DFT results

r2SCAN+rVV10 predicts that the reaction O-Pd(acac)* + N2H4 → O-Pd(NHNH2)* + Hacac (co-reactant's ligand exchange; following O-H* + Pd(acac)2 → O-Pd(acac)* + Hacac; the grafted Pd is bonded to one O and one OH of the surface) on α-cristobalite SiO₂(101) with a single-silanol density of 4.9 nm⁻² (1.63 nm² cell) has a calculated E_LUMO − E_HOMO of the thin slab after the step (surface states counted, any volatile product removed) of 1.30 eV.
HSE06-D3(BJ)//r2SCAN+rVV10 predicts that the reaction Br* + H* → HBr(g) (recombinative desorption) at two neighbouring top atoms (Si-Br and Si-H) on otherwise H-terminated Si(111) (1.15 nm² cell) (remark: its k-points omit Γ, so the gap may be too wide) has a calculated gap between the highest occupied and lowest unoccupied levels of the unreacted thin slab (surface states included) of 1.68 eV, a highest occupied orbital energy E_HOMO of the unreacted slab (vacuum level at zero) of -5.45 eV, an energy of the slab's lowest unoccupied state relative to the vacuum level before reaction of -3.77 eV, a calculated E_LUMO − E_HOMO of the thin slab after the step (surface states counted, any volatile product removed) of 1.45 eV, an ε_HOMO of the product slab relative to the vacuum level after removal of any volatile product of -5.27 eV and an E_LUMO − E_vac of the slab after reaction, with any gaseous byproduct removed of -3.82 eV.
r2SCAN+rVV10 gives the etch step (*N)2(*NH)SiF + HF(g) → (*N)(*NH)SiF2 + *NH (HF breaking the Si-N back bond (to *N)) on β-Si3N4(0001) with 6.0 F and 6.0 NH per nm² (1.50 nm² cell) (remark: one edge is a state of the slab's back; the product has a lower form) a calculated thin-slab band gap including surface states with the products adsorbed of 4.61 eV.
HSE06-D3(BJ)//r2SCAN+rVV10 gives the reaction O-H* + Ta(NtBu)(NMe2)3 → O-Ta(NtBu)(NMe2)2* + HNMe2 (first ligand exchange) on α-Al₂O₃(0001) hydroxylated to 15.3 bridging OH/nm² (1.37 nm² cell) a calculated gap between the highest occupied and lowest unoccupied levels of the unreacted thin slab (surface states included) of 5.60 eV, a highest occupied orbital energy E_HOMO of the unreacted slab (vacuum level at zero) of -6.36 eV, an energy of the slab's lowest unoccupied state relative to the vacuum level before reaction of -0.76 eV and a calculated band gap E_g of the thin slab with surface states at the transition-state geometry of 4.38 eV.